| Compound | Space group | System | Theory | Remark | Result |
|---|---|---|---|---|---|
| rhombohedral AgMgPdSr | R3m | - | r2SCAN | - | formation enthalpy -0.44 eV atom⁻¹ |
| orthorhombic MoN2Nb | Pnnm | - | AM05 | - | N(E) within ~0.2 eV of EF 0.440 states/eV per atom |
| tetragonal Se5SnZn4 | I4/mmm | - | HSE06 | - | calculated energy band gap 0.00 eV |
| monoclinic AlIrLi2O4 | P2/m | biaxial ε∥ = +2%, (100) plane | vdW-DF-cx | - | ΔE vs. the undeformed cell 8.472 meV atom⁻¹; mean biaxial stress (tension positive) 7.311 GPa |
| tetragonal CoMn2Zn | P4mm | biaxial ε∥ = +0.75%, (100) plane | r2SCAN | - | lattice parameter c 6.064 Å; density 7.175 g/cc; mean nearest-neighbour (NN) spacing 2.532 Å; minimum distance from Co to its nearest neighbors 2.462 Å; maximum first-shell Co–neighbour separation r_max 3.040 Å; strain perpendicular to the (100) plane -0.820 % |
| hcp cadmium | - | ε_[11-20] = -1.5%, uniaxial | PBEsol | doubtful | mean Fermi velocity ⟨vF⟩ 11.88 10⁵ m/s; ΔE vs. the undeformed cell 1.074 meV atom⁻¹ |
| Na4Se3S | P3m1 | - | SOGGA11-X | - | calculated energy band gap 3.47 eV |
| CuScAl4O8 | R3m | - | HSE06 | - | calculated energy band gap 2.89 eV |